Calculated properties

According to DFT (PBEsol), ThSi2-type barium digermanide (remark: doubtful) has a directionally averaged bare plasma frequency of 2.760 eV, an intraband plasma energy for polarisation parallel to the basal plane of 2.969 eV and a c-axis unscreened plasma energy of 2.287 eV. According to SevenNet-0 (machine-learned potential), orthorhombic ordered Sc₀.₈Ga₀.₂N (Immm, #71) has a Voigt–Reuss–Hill shear modulus of 113.5 GPa, a Young's modulus (Voigt–Reuss–Hill average) of 287.7 GPa, a Hill-averaged Poisson ratio of 0.268, an aggregate compressional wave velocity VP of 8.659 km s⁻¹, a vt (polycrystal) of 4.877 km s⁻¹ and a θD from the mean sound velocity of 723.7 K. According to hybrid DFT (HSE06), cubic MgHfRhGa (F4̄3m, #216) has a B0 of 128 GPa. According to hybrid DFT (HSE06), orthorhombic Cs₃Au₂I (Immm, #71) (same cell size and shape as Cs₃Au₂Br) has a computed smallest direct gap of 3.300 eV. At the r2SCAN+D3(BJ)-ATM level, monoclinic K₃RbAg₂Bi₂ (Pm, #6) shows an average electronic part of the relative permittivity of 7.348 and an isotropically averaged refractive index n(λ → ∞) of 2.711. According to mBJ, tetragonal RbClF (I4/mmm, #139) (remark: doubtful) has a hole eff. mass (directional harmonic avg.) of 6.223 m_e. At the DFT (PBEsol) level, wurtzite CdS (P63mc) (+1% biaxial strain in the (11-20) plane) shows an E_strained − E_unstrained of 1.229 meV atom⁻¹ and a mean biaxial stress (tension positive) of 0.816 GPa. According to rVV10, hexagonal ordered Ga₀.₅Al₀.₅Te (P6̄m2, #187) has an elastic stiffness coefficient c33 of 32.23 GPa, an elastic stiffness coefficient c44 of 8.85 GPa and a Hill-averaged Poisson ratio of 0.259. At the r2SCAN+D3(BJ) level, LaLuO3 (P-6m2) (remark: without LO-TO splitting) shows a top zone-centre optical mode of 638 cm^-1. At the r2SCAN+D3(BJ) level, MgCdZn2S4 (R3m) shows a cell volume per atom of 21 Å³ per atom. At the DFT-LDA level, tetragonal Tl₂TaSI₅ (I4mm, #107) shows a formation enthalpy of -0.8 eV atom⁻¹. At the vdW-DF3-opt1 level, tetragonal KNaHgTe₂ (I4̄m2, #119) (remark: without LO-TO splitting) shows a top zone-centre optical mode of 200 cm^-1. According to MS-B86bl, hexagonal Ta₄SnC₂P (P6̄m2, #187) has a formation enthalpy of -0.6 eV atom⁻¹. At the PET-MAD-S 1.6 (machine-learned potential) level, monoclinic MgZn₂Cd₃Se₃Te₃ (Cm, #8) shows a Voigt–Reuss–Hill shear modulus of 17.49 GPa, a Young's modulus (Voigt–Reuss–Hill average) of 46.24 GPa, a frequency of the highest optical mode at Γ in the computed cell of 251.9 cm^-1, a mixing enthalpy with respect to R3m MgCdSeTe and R3m ZnCdSeTe of 1.773 meV atom⁻¹, a Hill-averaged Poisson ratio of 0.322 and an aggregate compressional wave velocity VP of 3.566 km s⁻¹. According to DFT (PBEsol), trigonal BaBiAsO₆ (P312, #149) has a lowest optical phonon frequency at Γ (imaginary shown as negative) of 89.30 cm^-1, an average electronic part of the relative permittivity of 4.229, an isotropically averaged refractive index n(λ → ∞) of 2.056 and a birefringence (ne − no) of -0.330. According to PBEsol on HSE06 bands + spin-orbit coupling, tetragonal GaAl₂P₃ (I4̄m2, #119) (uniaxial [001] strain of +2.4%) has a direction-averaged μe at 300 K of 471.9 cm²/Vs, a μe along the stress axis at 300 K of 602.1 cm²/Vs, a μn (⊥ stress, avg., 300 K) of 406.8 cm²/Vs, a one-third of the trace of the hole mobility tensor at 300 K of 207.6 cm²/Vs, a hole mobility along the stress direction at 300 K of 187.1 cm²/Vs and an average μh normal to the stress axis at 300 K of 217.8 cm²/Vs. According to r2SCAN+D3(BJ)-ATM, CsHTe (P21/m) has a cell volume per atom of 39 Å³ per atom. According to PET-OMAD-S (machine-learned potential), orthorhombic Ca₂GeAl (Cmcm, #63) has a lowest optical phonon frequency at Γ (imaginary shown as negative) of 103.0 cm^-1. At the DFT (r2SCAN) level, orthorhombic HfRhNiCu (Pmmm, #47) (+1.6% biaxial strain parallel to (001)) shows a computed E_gap of 0.0 eV. According to DFT (PBEsol), cubic V₆PtMg (Pm3̄, #200) has a near-Fermi-level density of states (DOS, window half-width ≈ 0.2 eV) of 1.291 states/eV per atom, a Voigt–Reuss–Hill shear modulus of 74.86 GPa, a Young's modulus (Voigt–Reuss–Hill average) of 198.2 GPa, an elastic stiffness coefficient c11 of 323.6 GPa, an elastic stiffness coefficient c12 of 119.0 GPa and an elastic stiffness coefficient c44 of 60.63 GPa. According to MACE-MPA-0 (machine-learned potential), W2AgCuAl8 (P312) has an elastic stiffness coefficient c44 of 71.69 GPa, a Hill-averaged Poisson ratio of 0.330, an aggregate compressional wave velocity VP of 5.398 km s⁻¹, a vt (polycrystal) of 2.721 km s⁻¹ and a θD from the mean sound velocity of 367.1 K. At the DFT (r2SCAN) level, SnZnSe2 (Cm) shows a formation enthalpy of -0.5 eV atom⁻¹. According to DFT (PBEsol), tetragonal AgCuMgSiSe₄ (I4̄, #82) has an elastic stiffness coefficient c13 of 52.99 GPa, an elastic stiffness coefficient c33 of 73.38 GPa, an elastic stiffness coefficient c44 of 26.05 GPa, a Hill-averaged Poisson ratio of 0.361, an aggregate compressional wave velocity VP of 4.239 km s⁻¹ and a vt (polycrystal) of 1.977 km s⁻¹. According to DFT-LDA, rhombohedral ordered PbSe₀.₈Te₀.₂ (R3̄m, #166) (remark: doubtful) has a hole eff. mass (directional harmonic avg.) of 0.120 m_e. At the TASK level, Zr2SnS6 (C2/m) shows a CBM effective mass of 0.63 m_e. At the PBEsol+DMFT level, tetragonal SrCoAl₆ (P4/mmm, #123) shows a largest local d moment surviving at long times in the paramagnet of 0.122 μB, a largest unscreened (instantaneous) d-shell local moment of 1.303 μB and a quasiparticle mass enhancement 1/Z of 1.131. According to PBEsol+D3(BJ)+U, SnZn4Se5 (I-4m2) has a hole eff. mass (directional harmonic avg.) of 1.137 m_e. According to PET-OMat-S (machine-learned potential), rhombohedral CoNiGe₂Si₂ (R3̄m, #166) has a lowest optical phonon frequency at Γ (imaginary shown as negative) of 85.92 cm^-1. According to DFT (r2SCAN), K2PtS2 (Cmc21) has a calculated density of 4.503 g/cm³, a mean nearest-neighbour distance of 2.701 Å, an a of 3.625 Å, a cell parameter along the b axis of 11.57 Å, a cell parameter along the c axis of 11.86 Å and an avg. distance from Pt to its 4 NNs of 2.374 Å. According to DFT (r2SCAN), orthorhombic Cd₄Al (Immm, #71) has a calculated density of 7.588 g/cm³, an a of 2.972 Å, a cell parameter along the b axis of 4.296 Å, a cell parameter along the c axis of 16.34 Å and a mean bond length between the Cd site and its 12 nearest neighbours of 3.104 Å. According to PET-OMat-S (machine-learned potential), orthorhombic PrNi₂SiGe (Cmcm, #63) (remark: not the ground state; without LO-TO splitting) has a top zone-centre optical mode of 339 cm^-1. According to PET-OMat-S+D3(BJ) (machine-learned potential), monoclinic ZrTeSe₄ (C2/m, #12) has a B0 of 36 GPa.